Relaxed structures from a DFT study of these cases:
- Mo(CO)6 adsorbed on a full inhibitor layer of acetylacetone (enol) (bound by Hacac → C5H7O2* + ½ H2; 3.4 per nm²) on bare TiN(100)
- the reaction Mo(CO)6 → Mo(CO)5* + CO* at a full inhibitor layer of acetylacetone (enol) (bound by Hacac → C5H7O2* + ½ H2; 3.4 per nm²) on bare TiN(100)
- the reaction [C5H7O2]* + Mo(CO)6 → [C5H7O2]Mo(CO)5* + CO at a full inhibitor layer of acetylacetone (enol) (bound by Hacac → C5H7O2* + ½ H2; 3.4 per nm²) on bare TiN(100)
- Mo(CO)6 adsorbed on a full inhibitor layer of acetylacetone (enol) (bound by Hacac → C5H7O2* + ½ H2; 3.4 per nm²), less one molecule per cell, on bare TiN(100)
- the reaction Mo(CO)6 → Mo(CO)5* + CO* at a full inhibitor layer of acetylacetone (enol) (bound by Hacac → C5H7O2* + ½ H2; 3.4 per nm²), less one molecule per cell, on bare TiN(100)
- the reaction [C5H7O2]* + Mo(CO)6 → [C5H7O2]Mo(CO)5* + CO at a full inhibitor layer of acetylacetone (enol) (bound by Hacac → C5H7O2* + ½ H2; 3.4 per nm²), less one molecule per cell, on bare TiN(100)

They can include metastable forms and reference structures, such as a clean host or a free molecule. Learned potentials proposed many of the starting structures, and made any amorphous part.

A slab (C36H42MoN80O18Ti80), relaxed in r2SCAN+rVV10 with the first 80 atoms held:
257
Lattice="13.3585 0 0 0 13.3585 0 0 0 30" pbc="T T F"
N 0 0 6
N 6.679 0 6
Ti 4.676 0.668 6
Ti 11.355 0.668 6
N 2.672 1.336 6
N 9.351 1.336 6
Ti 0.668 2.004 6
Ti 7.347 2.004 6
N 5.343 2.672 6
N 12.023 2.672 6
Ti 3.34 3.34 6
Ti 10.019 3.34 6
N 1.336 4.008 6
N 8.015 4.008 6
Ti 6.011 4.676 6
Ti 12.691 4.676 6
N 4.008 5.343 6
N 10.687 5.343 6
Ti 2.004 6.011 6
Ti 8.683 6.011 6
N 0 6.679 6
N 6.679 6.679 6
Ti 4.676 7.347 6
Ti 11.355 7.347 6
N 2.672 8.015 6
N 9.351 8.015 6
Ti 0.668 8.683 6
Ti 7.347 8.683 6
N 5.343 9.351 6
N 12.023 9.351 6
Ti 3.34 10.019 6
Ti 10.019 10.019 6
N 1.336 10.687 6
N 8.015 10.687 6
Ti 6.011 11.355 6
Ti 12.691 11.355 6
N 4.008 12.023 6
N 10.687 12.023 6
Ti 2.004 12.691 6
Ti 8.683 12.691 6
Ti 0 0 8.112
Ti 6.679 0 8.112
N 4.676 0.668 8.112
N 11.355 0.668 8.112
Ti 2.672 1.336 8.112
Ti 9.351 1.336 8.112
N 0.668 2.004 8.112
N 7.347 2.004 8.112
Ti 5.343 2.672 8.112
Ti 12.023 2.672 8.112
N 3.34 3.34 8.112
N 10.019 3.34 8.112
Ti 1.336 4.008 8.112
Ti 8.015 4.008 8.112
N 6.011 4.676 8.112
N 12.691 4.676 8.112
Ti 4.008 5.343 8.112
Ti 10.687 5.343 8.112
N 2.004 6.011 8.112
N 8.683 6.011 8.112
Ti 0 6.679 8.112
Ti 6.679 6.679 8.112
N 4.676 7.347 8.112
N 11.355 7.347 8.112
Ti 2.672 8.015 8.112
Ti 9.351 8.015 8.112
N 0.668 8.683 8.112
N 7.347 8.683 8.112
Ti 5.343 9.351 8.112
Ti 12.023 9.351 8.112
N 3.34 10.019 8.112
N 10.019 10.019 8.112
Ti 1.336 10.687 8.112
Ti 8.015 10.687 8.112
N 6.011 11.355 8.112
N 12.691 11.355 8.112
Ti 4.008 12.023 8.112
Ti 10.687 12.023 8.112
N 2.004 12.691 8.112
N 8.683 12.691 8.112
N -0.001 0.002 10.227
N 6.678 0.002 10.242
Ti 4.641 0.653 10.217
Ti 11.33 0.65 10.232
Ti 0.695 1.994 10.24
Ti 7.377 2.007 10.232
N 5.342 2.67 10.237
N 12.022 2.671 10.239
Ti 3.306 3.339 10.224
Ti 9.983 3.338 10.225
Ti 6.048 4.684 10.218
Ti 12.725 4.686 10.213
N 4.009 5.34 10.237
N 10.686 5.341 10.239
Ti 1.98 6.018 10.217
Ti 8.658 6.018 10.225
Ti 4.675 7.351 10.225
Ti 11.347 7.353 10.222
Ti 0.693 8.673 10.22
Ti 7.374 8.67 10.225
N 5.343 9.352 10.241
N 12.023 9.356 10.243
Ti 3.311 10.037 10.225
Ti 9.993 10.041 10.23
Ti 6.021 11.348 10.235
Ti 12.705 11.363 10.248
Ti 2.012 12.677 10.239
Ti 8.704 12.68 10.228
N 2.671 1.33 10.259
N 9.353 1.333 10.258
N 1.333 4.007 10.264
N 8.014 4.01 10.269
N 6.673 6.685 10.259
N 13.351 6.687 10.252
N 2.678 8.015 10.253
N 9.356 8.017 10.259
N 1.33 10.686 10.275
N 8.011 10.687 10.269
N 4.014 12.016 10.261
N 10.696 12.019 10.272
Ti 5.35 2.668 12.206
Ti 12.025 2.672 12.204
Ti 4.008 5.343 12.21
Ti 10.685 5.349 12.212
Ti 5.342 9.354 12.221
Ti 12.022 9.36 12.222
Ti 6.681 13.347 12.222
N 4.7 0.674 12.311
N 11.372 0.682 12.31
N 0.655 2.012 12.341
N 3.35 3.347 12.344
N 10.032 3.353 12.341
N 5.984 4.67 12.324
N 12.662 4.675 12.318
N 2.01 6 12.284
N 8.693 6.004 12.302
N 4.678 7.344 12.309
N 11.349 7.348 12.306
N 0.66 8.692 12.29
N 7.335 8.691 12.298
N 3.353 10.007 12.305
N 10.033 10.016 12.308
N 12.698 11.339 12.345
N 6.017 11.355 12.333
N 1.999 12.68 12.305
N 8.667 12.694 12.308
Ti 0.01 13.337 12.262
Ti 2.669 1.358 12.384
Ti 9.343 1.354 12.398
N 7.323 1.994 12.357
Ti 1.321 4.027 12.42
Ti 8.005 4.018 12.434
Ti 6.679 6.68 12.408
Ti 13.356 6.687 12.39
Ti 2.675 8 12.397
Ti 9.355 8.014 12.416
Ti 8.015 10.674 12.447
Ti 3.994 12.033 12.402
Ti 10.673 12.038 12.428
Ti 1.345 10.654 12.48
O 13.282 6.785 14.334
O 2.694 7.889 14.322
O 0.107 0.122 14.439
O 2.898 1.176 14.375
O 9.534 1.247 14.367
O 7.844 4.097 14.425
O 1.158 4.173 14.423
O 6.628 6.724 14.371
O 9.363 7.994 14.353
O 8.072 10.623 14.416
O 4.069 11.961 14.386
O 10.712 12.047 14.412
O 1.441 10.554 14.463
H 5.036 3.143 14.921
C 3.831 1.404 15.214
H 11.658 3.029 15.162
H 3.338 3.491 15.209
C 10.297 1.413 15.366
H 9.986 3.542 15.364
C 0.111 0.387 15.547
C 4.157 2.84 15.505
C 13.018 6.529 15.545
C 4.526 12.391 15.489
C 7.258 4.072 15.557
C 0.649 4.233 15.585
C 6.378 6.427 15.577
C 2.636 7.997 15.582
C 9.249 8.124 15.61
C 8.363 10.487 15.645
C 10.993 12.397 15.598
H 7.28 1.94 15.691
C 10.722 2.813 15.701
C 1.841 10.389 15.666
C 4.545 0.388 15.858
H 3.721 6.18 15.901
H 5.174 8.155 15.944
H 11.79 8.247 15.855
H 5.841 10.78 15.909
H 12.427 10.869 15.906
H 1.475 2.284 15.97
H 10.342 6.321 15.983
H 7.609 12.462 16.031
C 10.828 0.342 16.098
C 6.566 5.149 16.128
C 13.239 5.273 16.125
H 2.125 12.46 16.094
C 2.313 9.193 16.228
C 8.856 9.312 16.237
C 7.382 2.801 16.355
H 2.037 6.139 16.409
C 2.932 6.763 16.382
C 9.539 6.905 16.437
C 12.564 7.685 16.383
C 5.053 11.342 16.414
H 4.43 2.996 16.549
C 1.025 3.108 16.514
H 8.655 6.264 16.455
C 5.931 7.557 16.455
H 0.054 8.362 16.516
C 11.609 11.337 16.459
H 6.788 8.216 16.622
H 10.871 10.549 16.633
H 4.254 10.625 16.609
C 1.753 11.566 16.595
C 8.137 11.666 16.555
H 5.129 0.66 16.729
H 8.376 2.74 16.804
H 10.943 2.94 16.763
H 0.72 11.76 16.881
H 9.088 12.069 16.905
H 11.259 0.555 17.069
H 0.142 2.736 17.051
H 6.22 5.009 17.145
H 6.65 2.748 17.159
H 1.799 3.498 17.211
H 12.949 5.158 17.163
H 2.441 9.201 17.304
H 8.916 9.322 17.32
H 3.209 6.995 17.409
H 5.556 7.218 17.418
H 12.202 7.379 17.362
H 7.581 11.369 17.444
H 11.961 11.72 17.415
H 5.417 11.752 17.352
H 9.795 7.154 17.467
H 2.319 11.405 17.51
C 0.436 0.939 19.106
O 0.074 13.209 19.101
O 4.109 1.958 19.153
C 3.009 2.284 19.168
Mo 1.054 2.884 19.267
C 12.464 3.491 19.395
O 11.374 3.832 19.513
C 1.639 4.83 19.514
O 1.957 5.913 19.719
C 1.093 2.661 21.2
O 1.117 2.529 22.343

A slab (C30H42N80O12Ti80), relaxed in r2SCAN+rVV10 with the first 80 atoms held:
244
Lattice="13.3585 0 0 0 13.3585 0 0 0 25" pbc="T T F"
N 0 0 6
N 6.679 0 6
Ti 4.676 0.668 6
Ti 11.355 0.668 6
N 2.672 1.336 6
N 9.351 1.336 6
Ti 0.668 2.004 6
Ti 7.347 2.004 6
N 5.343 2.672 6
N 12.023 2.672 6
Ti 3.34 3.34 6
Ti 10.019 3.34 6
N 1.336 4.008 6
N 8.015 4.008 6
Ti 6.011 4.676 6
Ti 12.691 4.676 6
N 4.008 5.343 6
N 10.687 5.343 6
Ti 2.004 6.011 6
Ti 8.683 6.011 6
N 0 6.679 6
N 6.679 6.679 6
Ti 4.676 7.347 6
Ti 11.355 7.347 6
N 2.672 8.015 6
N 9.351 8.015 6
Ti 0.668 8.683 6
Ti 7.347 8.683 6
N 5.343 9.351 6
N 12.023 9.351 6
Ti 3.34 10.019 6
Ti 10.019 10.019 6
N 1.336 10.687 6
N 8.015 10.687 6
Ti 6.011 11.355 6
Ti 12.691 11.355 6
N 4.008 12.023 6
N 10.687 12.023 6
Ti 2.004 12.691 6
Ti 8.683 12.691 6
Ti 0 0 8.112
Ti 6.679 0 8.112
N 4.676 0.668 8.112
N 11.355 0.668 8.112
Ti 2.672 1.336 8.112
Ti 9.351 1.336 8.112
N 0.668 2.004 8.112
N 7.347 2.004 8.112
Ti 5.343 2.672 8.112
Ti 12.023 2.672 8.112
N 3.34 3.34 8.112
N 10.019 3.34 8.112
Ti 1.336 4.008 8.112
Ti 8.015 4.008 8.112
N 6.011 4.676 8.112
N 12.691 4.676 8.112
Ti 4.008 5.343 8.112
Ti 10.687 5.343 8.112
N 2.004 6.011 8.112
N 8.683 6.011 8.112
Ti 0 6.679 8.112
Ti 6.679 6.679 8.112
N 4.676 7.347 8.112
N 11.355 7.347 8.112
Ti 2.672 8.015 8.112
Ti 9.351 8.015 8.112
N 0.668 8.683 8.112
N 7.347 8.683 8.112
Ti 5.343 9.351 8.112
Ti 12.023 9.351 8.112
N 3.34 10.019 8.112
N 10.019 10.019 8.112
Ti 1.336 10.687 8.112
Ti 8.015 10.687 8.112
N 6.011 11.355 8.112
N 12.691 11.355 8.112
Ti 4.008 12.023 8.112
Ti 10.687 12.023 8.112
N 2.004 12.691 8.112
N 8.683 12.691 8.112
N 6.678 0.003 10.241
N 13.357 0.003 10.242
Ti 4.642 0.657 10.215
Ti 11.321 0.658 10.215
Ti 0.698 2.008 10.231
Ti 7.378 2.008 10.232
N 5.344 2.672 10.235
N 12.023 2.672 10.235
Ti 3.307 3.339 10.228
Ti 9.986 3.339 10.229
Ti 6.047 4.686 10.221
Ti 12.726 4.685 10.22
N 4.008 5.342 10.241
N 10.687 5.341 10.242
Ti 1.98 6.019 10.228
Ti 8.66 6.019 10.228
Ti 4.669 7.353 10.233
Ti 11.349 7.352 10.231
Ti 0.694 8.665 10.223
Ti 7.372 8.666 10.224
N 5.342 9.351 10.242
N 12.022 9.351 10.24
Ti 3.311 10.033 10.224
Ti 9.99 10.033 10.222
Ti 6.015 11.35 10.232
Ti 12.695 11.35 10.232
Ti 2.025 12.681 10.226
Ti 8.704 12.681 10.225
N 2.672 1.333 10.259
N 9.351 1.333 10.26
N 1.335 4.01 10.268
N 8.014 4.01 10.27
N 6.671 6.685 10.26
N 13.351 6.684 10.26
N 2.677 8.015 10.263
N 9.356 8.015 10.262
N 1.329 10.687 10.262
N 8.008 10.686 10.261
N 4.014 12.016 10.257
N 10.694 12.016 10.256
Ti 5.351 2.67 12.206
Ti 12.028 2.671 12.205
Ti 4.007 5.352 12.217
Ti 10.686 5.351 12.217
Ti 5.341 9.352 12.221
Ti 12.021 9.351 12.219
Ti 0.001 13.351 12.223
Ti 6.681 13.351 12.221
N 4.702 0.672 12.302
N 11.381 0.672 12.303
N 3.355 3.347 12.339
N 10.034 3.346 12.342
N 5.986 4.67 12.325
N 12.666 4.668 12.324
N 2.016 6.007 12.307
N 8.696 6.007 12.307
N 4.67 7.349 12.326
N 11.351 7.348 12.324
N 0.652 8.691 12.297
N 7.333 8.692 12.298
N 3.35 10.015 12.297
N 10.03 10.014 12.292
N 6.015 11.357 12.327
N 12.693 11.357 12.327
N 1.989 12.694 12.307
N 8.668 12.694 12.304
Ti 2.666 1.344 12.385
Ti 9.344 1.341 12.391
N 0.651 1.992 12.362
N 7.33 1.992 12.364
Ti 1.333 4.012 12.43
Ti 8.012 4.014 12.43
Ti 0.001 6.675 12.409
Ti 6.682 6.678 12.408
Ti 2.667 8.021 12.429
Ti 9.35 8.021 12.427
Ti 1.325 10.682 12.424
Ti 8.008 10.682 12.423
Ti 4 12.029 12.391
Ti 10.678 12.028 12.39
O 2.953 1.177 14.372
O 9.626 1.163 14.375
O 1.207 4.087 14.418
O 7.882 4.098 14.422
O 6.641 6.706 14.368
O 13.32 6.691 14.369
O 2.655 8.047 14.384
O 9.351 8.049 14.376
O 1.385 10.654 14.376
O 8.081 10.661 14.376
O 4.114 11.94 14.388
O 10.778 11.927 14.382
H 5.108 3.164 14.837
H 11.758 3.154 14.834
C 3.916 1.411 15.171
C 10.585 1.391 15.179
H 3.416 3.498 15.195
H 10.077 3.474 15.238
C 4.252 2.85 15.451
C 10.921 2.827 15.468
C 4.623 12.397 15.456
C 11.284 12.373 15.456
C 0.676 4.074 15.575
C 7.352 4.091 15.579
C 6.443 6.433 15.587
C 13.134 6.419 15.591
C 9.285 8.243 15.629
C 2.611 8.262 15.633
C 1.818 10.65 15.572
C 8.432 10.614 15.596
H 2.022 12.76 15.629
H 0.56 1.948 15.723
H 7.356 1.963 15.736
C 4.663 0.402 15.79
C 11.329 0.376 15.799
H 5.236 8.161 15.946
H 12.576 10.735 15.897
H 5.924 10.764 15.875
H 7.55 12.535 15.929
H 10.338 6.422 16.032
H 11.926 8.143 15.963
H 3.641 6.433 16.063
C 0.008 5.156 16.163
C 6.675 5.172 16.161
C 2.306 9.503 16.216
C 8.929 9.461 16.226
C 1.742 11.957 16.312
C 0.828 2.796 16.359
C 7.526 2.828 16.381
C 11.805 11.328 16.395
C 5.178 11.37 16.394
C 8.276 11.875 16.402
H 9.221 12.421 16.435
H 4.567 3.003 16.484
H 11.263 2.972 16.494
C 2.895 7.083 16.523
C 9.586 7.057 16.503
C 6.009 7.58 16.453
C 12.711 7.569 16.459
H 5.291 0.689 16.626
H 11.95 0.656 16.641
H 1.874 2.647 16.637
H 1.986 6.487 16.633
H 8.684 6.45 16.613
H 0.204 8.245 16.576
H 6.863 8.251 16.588
H 10.985 10.64 16.612
H 0.72 12.153 16.634
H 8.557 2.751 16.736
H 4.367 10.688 16.66
H 6.863 2.793 17.245
H 6.372 5.049 17.194
H 13.064 5.033 17.196
H 2.386 11.974 17.19
H 0.223 2.792 17.265
H 9.03 9.512 17.305
H 2.46 9.581 17.287
H 12.186 11.742 17.328
H 5.605 11.804 17.294
H 5.655 7.259 17.431
H 12.375 7.251 17.444
H 7.979 11.663 17.43
H 3.224 7.388 17.515
H 9.918 7.354 17.497

A slab (C31H35MoN80O16Ti80), relaxed in r2SCAN+rVV10 with the first 80 atoms held:
243
Lattice="13.3585 0 0 0 13.3585 0 0 0 30" pbc="T T F"
N 0 0 6
N 6.679 0 6
Ti 4.676 0.668 6
Ti 11.355 0.668 6
N 2.672 1.336 6
N 9.351 1.336 6
Ti 0.668 2.004 6
Ti 7.347 2.004 6
N 5.343 2.672 6
N 12.023 2.672 6
Ti 3.34 3.34 6
Ti 10.019 3.34 6
N 1.336 4.008 6
N 8.015 4.008 6
Ti 6.011 4.676 6
Ti 12.691 4.676 6
N 4.008 5.343 6
N 10.687 5.343 6
Ti 2.004 6.011 6
Ti 8.683 6.011 6
N 0 6.679 6
N 6.679 6.679 6
Ti 4.676 7.347 6
Ti 11.355 7.347 6
N 2.672 8.015 6
N 9.351 8.015 6
Ti 0.668 8.683 6
Ti 7.347 8.683 6
N 5.343 9.351 6
N 12.023 9.351 6
Ti 3.34 10.019 6
Ti 10.019 10.019 6
N 1.336 10.687 6
N 8.015 10.687 6
Ti 6.011 11.355 6
Ti 12.691 11.355 6
N 4.008 12.023 6
N 10.687 12.023 6
Ti 2.004 12.691 6
Ti 8.683 12.691 6
Ti 0 0 8.112
Ti 6.679 0 8.112
N 4.676 0.668 8.112
N 11.355 0.668 8.112
Ti 2.672 1.336 8.112
Ti 9.351 1.336 8.112
N 0.668 2.004 8.112
N 7.347 2.004 8.112
Ti 5.343 2.672 8.112
Ti 12.023 2.672 8.112
N 3.34 3.34 8.112
N 10.019 3.34 8.112
Ti 1.336 4.008 8.112
Ti 8.015 4.008 8.112
N 6.011 4.676 8.112
N 12.691 4.676 8.112
Ti 4.008 5.343 8.112
Ti 10.687 5.343 8.112
N 2.004 6.011 8.112
N 8.683 6.011 8.112
Ti 0 6.679 8.112
Ti 6.679 6.679 8.112
N 4.676 7.347 8.112
N 11.355 7.347 8.112
Ti 2.672 8.015 8.112
Ti 9.351 8.015 8.112
N 0.668 8.683 8.112
N 7.347 8.683 8.112
Ti 5.343 9.351 8.112
Ti 12.023 9.351 8.112
N 3.34 10.019 8.112
N 10.019 10.019 8.112
Ti 1.336 10.687 8.112
Ti 8.015 10.687 8.112
N 6.011 11.355 8.112
N 12.691 11.355 8.112
Ti 4.008 12.023 8.112
Ti 10.687 12.023 8.112
N 2.004 12.691 8.112
N 8.683 12.691 8.112
N 0 0.002 10.243
N 6.678 0.004 10.242
Ti 4.642 0.661 10.224
Ti 11.32 0.65 10.226
Ti 0.699 2.005 10.231
Ti 7.376 2.01 10.231
N 5.343 2.674 10.24
N 12.022 2.668 10.237
Ti 3.311 3.334 10.237
Ti 9.991 3.328 10.231
Ti 6.042 4.693 10.222
Ti 12.723 4.682 10.215
N 4.007 5.341 10.246
N 10.688 5.338 10.239
Ti 1.982 6.022 10.229
Ti 8.658 5.999 10.212
Ti 11.377 7.342 10.22
Ti 4.668 7.351 10.236
N 9.359 8.015 10.234
Ti 0.693 8.674 10.227
Ti 7.342 8.656 10.206
N 5.338 9.351 10.24
N 12.03 9.35 10.237
Ti 3.319 10.029 10.231
Ti 10.025 10.048 10.209
N 8.009 10.688 10.237
Ti 12.698 11.35 10.23
Ti 5.991 11.359 10.224
Ti 2.03 12.683 10.228
Ti 8.71 12.706 10.22
N 2.672 1.334 10.271
N 9.352 1.337 10.27
N 1.336 4.01 10.264
N 8.013 4.006 10.259
N 6.67 6.681 10.256
N 13.357 6.684 10.259
N 2.677 8.015 10.269
N 1.333 10.687 10.265
N 4.01 12.018 10.262
N 10.695 12.021 10.258
Ti 5.339 2.674 12.213
Ti 12.013 2.671 12.209
Ti 10.684 5.349 12.218
Ti 4.009 5.356 12.228
Ti 9.35 8.02 12.21
Ti 5.35 9.344 12.226
Ti 12.02 9.353 12.221
Ti 8.021 10.68 12.215
Ti 13.356 13.348 12.219
Ti 6.68 13.352 12.218
N 4.701 0.674 12.33
N 11.378 0.671 12.334
N 0.652 1.996 12.342
N 7.33 1.996 12.344
N 5.988 4.673 12.319
N 12.663 4.672 12.299
N 2.015 6.006 12.312
N 8.708 6.025 12.316
N 4.678 7.345 12.347
N 11.331 7.352 12.344
N 0.652 8.687 12.3
N 7.36 8.701 12.329
N 3.355 10.009 12.308
N 10.013 9.996 12.339
N 12.69 11.353 12.329
N 1.991 12.694 12.306
N 8.663 12.679 12.325
Ti 2.672 1.326 12.428
Ti 9.353 1.326 12.434
N 3.354 3.352 12.371
N 10.036 3.353 12.359
Ti 1.34 4.001 12.39
Ti 8.027 4.005 12.386
Ti 0.007 6.676 12.386
Ti 6.705 6.681 12.395
Ti 2.67 8.022 12.438
Ti 1.339 10.684 12.43
N 6.038 11.344 12.352
Ti 4.005 12.019 12.405
Ti 10.677 12.017 12.412
O 2.78 1.242 14.432
O 9.465 1.268 14.427
O 1.029 4.147 14.403
O 7.794 4.177 14.379
O 13.231 6.735 14.391
O 6.735 6.789 14.397
O 2.559 8.041 14.395
O 1.354 10.673 14.375
O 4.061 12.025 14.372
O 10.654 11.981 14.375
H 12.194 2.113 14.88
H 5.572 2.301 14.886
C 0.025 3.89 15.132
H 0.559 1.811 15.156
H 7.25 1.869 15.205
C 6.852 3.978 15.205
C 12.507 6.224 15.302
H 10.972 7.693 15.289
C 13.08 2.445 15.44
C 6.457 2.557 15.486
C 6.178 6.356 15.453
C 4.449 12.383 15.523
C 9.885 1.211 15.626
C 3.347 1.28 15.568
C 2.184 8.101 15.608
O 8.44 9.27 15.614
C 1.426 10.496 15.63
C 10.801 12.23 15.609
H 3.254 3.405 15.744
C 12.518 4.87 15.655
H 4.688 7.844 15.678
H 6.081 11.022 15.652
H 9.708 3.33 15.841
C 6.147 5.012 15.839
H 2.931 6.118 15.921
H 12.151 10.6 15.912
C 11.603 7.182 16.023
H 0.387 12.325 16.035
C 4.141 0.257 16.111
C 10.486 0.09 16.219
C 1.729 9.27 16.238
C 5.485 7.395 16.278
C 5.257 11.368 16.284
C 3.126 2.528 16.383
H 11.787 4.543 16.384
C 2.284 6.837 16.421
C 11.335 11.099 16.44
H 12.822 2.304 16.492
H 6.155 2.413 16.523
C 9.692 2.442 16.474
H 1.297 6.378 16.514
H 12.222 7.949 16.497
H 6.188 8.197 16.498
H 4.624 10.499 16.492
C 1.169 11.708 16.482
H 2.076 12.318 16.512
H 10.549 10.355 16.57
H 2.094 2.556 16.741
H 5.515 4.747 16.678
H 10.979 6.697 16.774
C 8.438 9.18 16.755
H 8.717 2.411 16.966
H 4.539 0.432 17.102
H 3.791 2.583 17.243
H 5.074 7.006 17.207
H 5.649 11.758 17.223
H 10.722 0.178 17.272
H 10.448 2.512 17.257
H 1.608 9.221 17.314
H 2.65 7.041 17.428
H 11.672 11.42 17.425
H 0.9 11.443 17.504
O 8.24 5.853 18.529
C 8.302 6.989 18.634
Mo 8.444 9.035 18.812
C 10.491 8.894 18.892
C 6.4 9.209 18.936
C 8.6 11.08 18.921
O 11.627 8.832 19.009
O 8.683 12.218 18.973
O 5.27 9.312 19.076
C 8.453 8.887 20.858
O 8.458 8.8 21.997
